Calculated properties

## Sc2ZrAs (I-4)
r²SCAN results
vF (rms): 1.50 10⁵ m/s

## tetragonal NbZr2Sb (#121)
r²SCAN results
vF (rms): 1.80 10⁵ m/s